First-principles data

Formula; Symmetry; Case; Theory; Remark; Result
amorphous InGaZnO4 of low density (5.53 g/cm³); -; "Ga atom (neighbours O at 1.83, 1.85, 1.88 and 1.93 Å; nearest metal Zn at 3.10 Å; 2.61 Å from the defect) at interstitial H (charge 0; as H on metal; nearest metals Zn at 1.7 Å, Zn at 1.8 Å, Ga at 2.6 Å, Ga at 3.3 Å and Zn at 3.3 Å)"; LAK on r2SCAN geometries; "a learned potential made the glass; this form is never the stable one in HSE06"; "net s spin on the atom (in its PAW sphere) -0.001 electrons; net p spin on the atom (in its PAW sphere) -0.002 electrons; net d spin on the atom (in its PAW sphere) 0.001 electrons"
amorphous HfO₂ with 6.7×10¹⁴ OH/cm²; -; "HfCl4 adsorbed on a full inhibitor layer of butylamine (bound by BuNH2 + OH* → C4H10N* + H2O; 4.2 per nm²), cell footprint 1.19 nm², gas pressure set to 10 Pa"; transition-state theory on optB88-vdW//r2SCAN+rVV10; "not checked against measurements; it binds more strongly between the inhibitors; one patch of a glass that a learned potential made; rates may be too high at low temperature; with estimated vibrations"; log10 of the equilibrium fractional coverage by the intact molecule, ignoring reactions (250 °C) -8.2
TiF₃(NH₂) → TiF₂(NH₂) + F (gas phase); -; -; PBE0-D3(BJ)//ωB97X-D3(BJ); not checked against measurements; bond dissociation energy at 0 K 5.64 eV
process WCl₃(NH₂)(g) + e⁻ → WCl₂(NH₂)(g) + Cl⁺(g) + 2e⁻; -; -; r2SCAN-D4//ωB97X-D3(BJ); not checked against measurements; thermochemical threshold energy at 0 K 16.92 eV
θ-tantalum(III) nitride; -; P_{Ta}; RPBE; not checked against measurements; "lowest principal value of the elastic dipole (positive if it expands the crystal) 0.2 eV; middle principal value of the elastic dipole (positive if it expands the crystal) 1.1 eV; highest principal value of the elastic dipole (positive if it expands the crystal) 1.5 eV"
wurtzite GaN with Ca on 33.3% of the cation sites and Nb on 16.7% of the cation sites; -; stress-free, one quasi-random Ga24Ca16Nb8N48 cell; DFT-HSE06; not checked against measurements; "static permittivity perpendicular to c (at fixed strain) 12.97; static permittivity along c (at fixed strain) 16.03"
α-trisilicon tetranitride; P31c; Fe_{Si}, Wyckoff 6c, CN = 4 (N), d_avg = 1.74 Å; DFT-HSE06; "less sure for a partly filled d or f shell; a charge may not be stable; the host's gap may be too narrow; this method missed its lab check"; "transition level above valence band (+1/0) 0.08 eV; transition level below conduction band (+1/0) 6.06 eV"
the reaction CNH* → CN* + H* on Cu(111); -; -; rev-vdW-DF2; -; "N-H distance in the transition state (breaking bond) 1.38 Å; magnitude of the transition state's imaginary frequency (rigid slab) 1252 cm-1; net Bader charge on the adsorbate in the transition state -0.51 e; zero-point correction to the forward barrier -0.16 eV"
gaseous Ta(NMe2); -; -; ωB97M(2)//PBE0-D3(BJ); -; "energy of the quintet relative to the triplet 35.4 kJ/mol; energy of the broken-symmetry singlet relative to the triplet 31.0 kJ/mol"
one Sr atom on free-standing monolayer h-BN with a single B vacancy; -; -; r2SCAN+rVV10; this method missed its lab check; "binding energy (at its deepest site, against the free atom, positive if bound) 6.91 eV; energy relative to the free atom (at the transition state for passing through) -2.22 eV; energy relative to bulk Sr (at its deepest site) -4.93 eV; energy relative to bulk Sr (at the transition state for passing through) -0.24 eV; energy relative to an adatom on the pristine sheet (at its deepest site) -6.68 eV; energy relative to an adatom on the pristine sheet (at the transition state for passing through) -1.99 eV"
Si0.5Ge0.5(100)-(2×1), with one Cl on each dimer atom; -; one impact of a neutral 25 eV Ar atom, incident along the normal, aimed at a point 0.1 Å from the middle of the widest gap between the top atoms, on a line that passes 1.85 Å from Ge 1.2 Å below the top and 0.23 Å from Ge 2.5 Å below the top, slab at 0 K; r2SCAN molecular dynamics; one trajectory, not a mean; greatest recoil energy of any of the slab's Cl atoms 0.13 eV
aluminum(III) oxide(112̄0) surface; R3̄c; prototype: corundum, slab: 16.6 Å, surface cell: 1×1 (atoms relaxed), layer spacing at cut: 0.54 Å, termination: O (both faces); DFT-r2SCAN; on a k-mesh that may miss the band edges; computed band gap of the slab (with its surface states) 4.11 eV
the gas-phase dissociative ionization e⁻ + Bi(SH)2 → Bi(SH) + SH⁺ + 2 e⁻; -; -; ωB97M-V//ωB97X-D3(BJ); not checked against measurements; thermochemical threshold energy at 0 K 12.38 eV
a single Ru adatom on one layer of pseudomorphic Ir on Rh(111); -; -; RPBE; "the same calculation in r2SCAN+rVV10 missed its lab check on metal adatoms; functionals disagree on its spin; the added element's arrangement is assumed"; adsorption energy from the free atom (negative if bound) -4.436 eV
Ir bulk; Fm-3m; etch reaction Ir(s) + 3 Hhfac(g) → Ir(hfac)3(g) + 1.5 H2(g); r2SCAN+rVV10; -; overall reaction energy per atom removed 0.86 eV
substitutional defect Ni_Mo in an unsupported 2H-MoSe₂ sheet one monolayer thick; -; -; r2SCAN+rVV10; not checked against measurements; formation energy when neutral (from fcc Ni and bcc Mo) 3.77 eV